Simulation summary

initially bare CoSi2(111), ending in a Si-Co-Si trilayer, after adsorbing 16.4 F per nm² (lateral cell area of 1.10 nm²) was studied in r2SCAN+rVV10 (remark: a rebuilt layer, which a real surface needn't reach; r2SCAN+rVV10's magnetism here may be an artefact), where its q_Si from Bader analysis before modification, averaged over surface Si that will bond to 3 added F equals 0.44 e, its Q_Bader (mean, after modification) of surface Si bonded to 3 added F equals 2.38 e, its initial mean bond distance to back-bonded Co neighbors, intact bonds, for surface Si that takes up 3 added F equals 2.271 angstrom and its average backbond length to Co after the modification for surface Si bound to 3 of the added F (intact backbonds only) equals 2.187 angstrom.